First-principles data

Formula; Symmetry; Case; Theory; Remark; Result
bare Ni(111) surface; -; ordered monolayer of the carboxylic acid C13H26O2 (R-COOH → RCOO* + ½ H2, R = dodecyl), 4.81 molecules/nm², 1 per cell; optB88-vdW on rev-vdW-DF2 geometries; not checked against measurements; reaction energy per molecule (from the uncoated surface and the gas, negative if favourable) -2.34 eV
ordered Hf0.5Zr0.5O2; Pc; N in an interstitial position (N_i), spin-polarized, total moment 0 μB at charge state +3 and 1 μB at charge state +2, not the lowest-energy structure but a metastable one at charge state +2; r²SCAN + one-dimensional multiphonon theory with HSE06 coupling; "the carrier changes its orbital on the way; one vibration describes it poorly; the host also self-traps holes; such values missed their lab check badly, and real capture can be far faster"; direct multiphonon capture cross-section at 300 K (hole capture at charge +2) 7.8e-24 cm²
MoSSe bilayer undergoing AbA BcB → AbA CaC interlayer sliding, layers Se-Mo-S (lower) and S-Mo-Se (upper) counted from the bottom; -; out-of-plane pressure of 1 GPa, stacking labeled bottom to top, anions in uppercase; rev-vdW-DF2; "the same calculation in r2SCAN+rVV10 missed its lab check; sensitive to the choice of valence shells"; width of a shear domain wall (Frenkel-Kontorova model) 3.15 nm
scission of chemisorbed Ru(OH) into adsorbed Ru and adsorbed OH on Al/Ru-terminated RuAl(110); -; -; harmonic transition-state theory on optB88-vdW//rev-vdW-DF2; the same calculation in rev-vdW-DF2 missed its lab check on barriers; "log10 of the forward rate constant in s⁻¹ (200 °C) 6.5; log10 of the forward rate constant in s⁻¹ (300 °C) 7.4; log10 of the forward rate constant in s⁻¹ (400 °C) 8.1; log10 of the backward rate constant in s⁻¹ (300 °C, per site at unit coverages) 8.6"
TiN(001)/a-HfO2/TiN(001) stack with an interstitial Cl; -; 2.3 Å from the terminating plane of the electrode at interface 1, density per area 8.6×10¹³ cm⁻²; HSE06; "one site in one model; the defect moves or rebonds away from this site"; "number of Bader electrons that the electrode gains from the defect -0.43; Bader charge of the Cl atom -0.71 e"
HCN adsorbed on Rh(100); -; -; RPBE//rev-vdW-DF2; the same calculation in rev-vdW-DF2 missed its lab check; "adsorption energy (negative if bound) -1.39 eV; formation energy (against CH4(g), NH3(g) and H2(g)) 1.81 eV"
gas-phase dissociative electron attachment e⁻ + Nb(O)HEt2 → Nb(O)HEt⁻ (rearranged) + C2H5; -; -; ωB97M-V//ωB97X-D3(BJ); not checked against measurements; thermochemical threshold energy at 0 K 1.76 eV
Si(100)-(2×1), with one OH and one H on each dimer, and every OH on the same side of the row; -; "Cl atom (in Cl2S, which has no bond to the surface; bonded to S; one of 2 alike) of reacted SOCl2 (split into Cl2S (with no bond to the surface) and O (on Si)), coverage 0.85 per nm²"; HSE06 ΔSCF on r²SCAN+rVV10 geometries; "not checked against measurements; the surface is metastable, as it has a lower form; other products may be lower; less sure, as electrons probably drifted into a level that the hole pulls down"; core-level Cl 2p3/2 binding-energy shift (relative to Cl bonded to S in gaseous SOCl2) -1.67 eV
a single In adatom on Au(111); -; -; r²SCAN+rVV10; -; "distance to the nearest Au atom (at its lowest site) 2.83 Å; height above the clean surface's outermost atom (at its lowest site) 2.27 Å; Bader charge (at its lowest site) 0.59 e; magnitude of its Hirshfeld spin moment (at its lowest site) 0.00 μB; energy in the hcp hollow less that in the fcc hollow 0.023 eV"
TiCl4 adsorbed on the CH3-precovered Al-terminated Al3Ti(110) surface (7.1 CH3/nm²); -; A = 1.4 nm²; RPBE//rev-vdW-DF2; "the same calculation in rev-vdW-DF2 missed its lab check on clean surfaces; the layer has a lower arrangement that the search missed; the layer is metastable; it binds differently on the clean surface"; change in adsorption energy from the clean surface (positive if weaker) 1.22 eV
α-quartz silica; P3221; Mg–Ge defect pair (Mg_Si–Ge_Si), charge-state-specific ground-state geometry; r2SCAN; not checked against measurements; "relaxation volume (charge -2, Fermi level at the valence band top) 17.6 Å³; relaxation volume (charge -2, Fermi level at the conduction band bottom) -12.3 Å³; slope of the formation energy with tensile biaxial strain in the (001) plane (charge -2, Fermi level at the valence band top) -91 meV/%; slope of the formation energy with tensile strain under uniaxial stress along [100] (charge -2, Fermi level at the valence band top, minimum over orientations) -56 meV/%; slope of the formation energy with tensile strain under uniaxial stress along [100] (charge -2, Fermi level at the valence band top, maximum over orientations) -7 meV/%"
Ge substituting for Al at the Σ3 (112)[1-10] symmetric tilt grain boundary in CsCl-type RhAl; -; one solute atom per 0.87 nm²; r2SCAN; not checked against measurements; segregation energy from a substitutional site in bulk RhAl (negative if bound) (most stable site) -0.54 eV
P_Se-substituted γ-InSe (R3m) at an P fraction of 2% on the Se site, 3.4×10²⁰ cm⁻³; -; bulk layered crystal, periodic neutral dopants, site beside 3 In (lower half of its layer, along z), undoped r2SCAN+rVV10 lattice, site symmetry 3m, no SOC; r²SCAN on r²SCAN+rVV10 geometries; "the same calculation in HSE06 missed its lab check; another form is close in energy, and other methods may prefer it"; "rise of the absorption edge (undoped host with as many holes in rigid bands) 0.469 eV; optical effective mass (undoped host with as many holes in rigid bands) 0.488 m_e; unscreened plasma energy (undoped host with as many holes in rigid bands) 0.980 eV"
4-atom Ni cluster on β-Si3N4(10-10) with 4.5 NH2 and 4.5 NH per nm²; -; lowest-energy structure found, unreacted with the surface; PBEsol; "the same calculation in r2SCAN+rVV10 missed its lab check; an atom lies within the surface"; "energy per atom relative to the bulk metal 2.09 eV; binding energy per atom against free atoms (positive if bound) 3.37 eV"
SiO2 on (110) silicon; -; Si dangling bond (backed by three Si, a centre of the Pb family) near the interface, 0.9 Å into the Si from interface 1, total charge 0, reaction: Si• + H2S → Si-SH + H; r²SCAN+rVV10; "one path at one site in one model; the bonds that change differ from those named; the released atom ends up bonded, not free; not checked against measurements"; energy of the transition state relative to the neutral dangling bond alone and H2S in the gas 0.61 eV
Hf0.5Zr0.5O2:(Ge,Ce) in the polar Pca2₁ phase, on 3.12% and 3.12% of cation sites respectively; -; cell and ions relaxed to zero stress, single Hf15Zr15GeCeO64 SQS cell; r²SCAN+rVV10; -; "mean Born effective charge of Ge 4.43 e; mean Born effective charge of Hf 5.26 e; mean Born effective charge of Zr 5.33 e; mean Born effective charge of Ce 5.50 e; mean Born effective charge of O -2.64 e"
vapor-phase conversion of Mo(CH2CHCHCH2)2 into Mo(CH2CHCHCH2)2(SiH3)2 via Si2H6 oxidative addition; -; -; transition-state theory with Eckart tunneling on ωB97M-V//ωB97X-D3(BJ); "this method missed its lab check on rates; needs a change of spin, so may be far slower; may be far slower at low pressure; a path in another spin may be far faster"; "log10 of the rate constant in cm³ molecule⁻¹ s⁻¹ (100 °C, triplet path, high-pressure limit) -19.2; log10 of the rate constant in cm³ molecule⁻¹ s⁻¹ (200 °C, triplet path, high-pressure limit) -18.3; log10 of the rate constant in cm³ molecule⁻¹ s⁻¹ (300 °C, triplet path, high-pressure limit) -17.7; log10 of the rate constant in cm³ molecule⁻¹ s⁻¹ (400 °C, triplet path, high-pressure limit) -17.2"
acid hydrolysis of the Ge–O bond in the SiGe cluster model Ge(SiH3)3-OH by aqueous H3O⁺; -; 3 additional explicit water molecules, 1 M etchant, associative mechanism; PBE0-D3(BJ)/SMD//B3LYP-D4; "this method missed its lab check; the change with temperature is unreliable"; "log10 of the Eyring rate per bond in s⁻¹ (80 °C, 1 mol/L of etchant) 6.0; log10 of the Eyring rate per bond in s⁻¹ (160 °C, 1 mol/L of etchant) 5.6"
SiHCl3* → SiCl3* + H* on the Si-terminated CoSi2(111) surface with 3.4 acac/nm² preadsorbed; -; 1.49 nm² cell, acac: acetylacetonate; optB88-vdW//rev-vdW-DF2; "the same calculation in rev-vdW-DF2 missed its lab check on clean surfaces' barriers; the layer has a lower arrangement that the search missed; counts from the reactant's rearranged layer; the barrier may be too low, as DFT didn't follow the whole path; a lower path may have been missed"; energy of the transition state relative to the gas-phase reactant 1.65 eV
gallium arsenide (GaAs); F-43m; interstitial H at the As core of the 60° perfect dislocation, Burgers vector 1/2⟨110⟩, line along ⟨110⟩, glide plane (111), core structure: glide set, with a 5/7 ring and a single period, one defect per 16.0 Å of line; HSE06 on r²SCAN geometries; "the same calculation in r2SCAN missed its lab check in Si; includes the potential of a charged line, which depends on the cell"; binding energy to the dislocation (positive if they attract, charge +1) 1.40 eV
Si–N bond cleavage by aqueous HF2⁻ in the silicon nitride cluster model Si(NH2)3-NH2; -; 2 extra explicit H2O, [etchant] = 1 M, associative alternative to the lowest pathway found; ωB97M-V/C-PCM//B3LYP-D4; "this method missed its lab check; ωB97M-V's Si-N barriers are far below those from measured etch rates"; Gibbs energy barrier at 25 °C (largest rise from the reactants or any minimum reached first) 60.2 kJ/mol
α-alumina; R-3c; Mo in an interstitial position (Mo_i), total spin moment of 2 μB in the +2 charge state and 1 μB in the +1 charge state; r2SCAN; such energies were too low in their lab check; "vertical emission energy if radiative (electron capture at charge +2) 1.68 eV; vertical photoionization energy (electron release from charge +1) 3.87 eV; vertical emission energy if radiative (hole capture at charge +1) 3.28 eV; vertical photoionization energy (hole release from charge +2) 5.47 eV"
amorphous InGaZnO_x (In/Ga/Zn molar ratio 3/2/1); -; In atom (bonded to 6 O at 2.15 to 2.29 Å), sample 7, generated by quenching, no defect introduced; r²SCAN with semicore states; "such values missed their lab check, which had only other elements; a learned potential made the glass"; quadrupole coupling C_Q of ¹¹⁵In -83 MHz
amorphous InGaZnO4 with 6.9 OH per nm²; -; band of the O-H stretch of OH bonded to Ga and Mo (one mode per cell) at the reacting site before the step O-H* + O-MoO2Cl* → (O)2MoO2* + HCl (earlier: MoO2Cl2 binds at O-H and loses Cl as HCl), 1.2 nm² cell; PBEsol; "such values missed their lab check in r2SCAN+rVV10; one small patch, and a learned potential made the glass"; harmonic wavenumber 3706 cm-1
one nitrogen atom introduced into the amorphous W36Si14N50 structure; -; in one cell, at the most stable site, with nearby atoms Si 1.69, Si 1.74, W 2.15, W 2.30 Å away; r2SCAN; a learned potential made the glass; "vibrational frequency of N in the fixed host (lowest of three modes) 430 cm⁻¹; vibrational frequency of N in the fixed host (middle of three modes) 634 cm⁻¹; vibrational frequency of N in the fixed host (highest of three modes) 977 cm⁻¹"
(110) facet of ZnF2; -; ligand transfer F* + SiCl(CH3)3 → Cl* + SiF(CH3)3, which hands Cl to a top Zn atom (originally bonded to 5 F), cell area 1.65 nm²; HSE06-D3(BJ)//r²SCAN+rVV10; r2SCAN+rVV10 missed its lab check on barriers; "activation barrier (from the adsorbed state) 0.92 eV; transition-state energy (relative to the separated reactants) -0.11 eV; reverse barrier (from the adsorbed products) 1.03 eV"
Co; Fm-3m; free-standing 2.94 nm thick (100) film, 17 atomic layers, 300 K, current along [001]; RPBE on rescaled PBEsol geometries; "not checked against measurements; a lower magnetic state may have been missed"; "ballistic conductance per width 56.0 G₀/nm; ballistic conductance per cross-sectional area 1.44 ×10¹⁵ S/m²; ratio to the bulk's ballistic conductance per area 0.875; ratio to the bulk's conductivity (at the same constant relaxation time) 0.865; share of the ballistic conductance in the majority spin channel 33 %"
GaN(0001):Cl (3 Cl per 4 top Ga); -; reaction Ga* + Cl* + iPrOH(g) → Ga(OiPr)* + HCl(g) at a top Ga atom (originally bonded to 3 N and 2 Cl), cell area 1.05 nm²; rev-vdW-DF2//r²SCAN+rVV10; "not checked against measurements; the polar slab has an unscreened field"; reaction energy of the ligand's uptake 0.40 eV
polar Pca2₁ HfO2 containing Gd on 12.5% of cation sites together with compensating O-site vacancies on 3.12% of O sites; -; (111) film, 0% epitaxial strain, one Hf28Gd4O62 SQS supercell; r²SCAN+rVV10; -; "density 10.065 g/cm³; effective polar phonon frequency 288 cm-1"
initially bare (110) surface of rutile GeO2 after exchanging 2.8 oxygen atoms per square nanometer for 2 chlorine atoms apiece; -; reaction O(surface) + 2 HCl(g) → 2 Cl(surface) + H2O(g), cell area 1.07 nm²; r²SCAN+rVV10; "not checked against measurements; sensitive to the slab's thickness"; "mean reaction energy (from zero up to this coverage) -1.13 eV; mean reaction energy (from 1.9 per nm² up to this coverage) -0.88 eV"
monoclinic (P21/c) Hf0.5Zr0.5O2 with C on 1.56% of the anion sites and compensating vacancies on 1.56% of the O sites; -; stress-free, one quasi-random Hf16Zr16CO62 cell; LDA; not checked against measurements; energy relative to the polar Pca21 phase -53.9 meV per formula unit
interstitial H in amorphous In-Ge oxide (In:Ge = 5:1); -; -; DD-PBE0 + transition-state theory with r²SCAN prefactors; "a learned potential made the glass; the activation energy is too high, to judge by measurements on In-Ga-Zn oxides"; standard deviation over samples of the activation energy of the defect's diffusivity (charge +1, 100 to 400 °C) 0.19 eV